First-principles data

compound, case, theory, remark, result
antipolar orthorhombic Pbca Hf₀.₇₅Zr₀.₂₅O₂ with an uncompensated oxygen-vacancy concentration of 1.56% of O sites, "relaxed lattice parameters and positions (zero stress), one Hf₂₄Zr₈O₆₃ SQS, no configurational averaging", r2SCAN+rVV10, -, effective coordination number of Hf 6.8; mean bond length of Hf 2.134 Å; effective coordination number of Zr 6.5; mean bond length of Zr 2.143 Å; effective coordination number of O 3.4; mean bond length of O 2.134 Å
rutile TiO₂/HfO₂ (001) superlattice, "7 and 1 cation planes in turn, stress-free, space group Pmna", r2SCAN+rVV10, not checked against measurements, effective coordination number of Hf 6; largest displacement of Hf from its ideal site 0.00 Å; largest displacement of O from its ideal site 0.12 Å